[DFT-HSE06] monoclinic HfO2 (space group P21/c), interstitial Ru, charge +3, spin 1/2, about Ci symmetry, nucleus: O with 3 Hf at 2.06 to 2.08 Å, 3.7 Å from the atom with the most spin, mean of 2 alike: isotropic ¹⁷O hyperfine coupling a = -0.96 MHz, axial ¹⁷O hyperfine coupling b (A∥ = a + 2b) = -0.74 MHz, quadrupole coupling eQVzz/h of ¹⁷O = -0.81 MHz, field-gradient asymmetry η = 0.85, net spin on the atom (in its Voronoi cell) = 0.003 electrons, net p spin on the atom (in its PAW sphere) = 0.003 electrons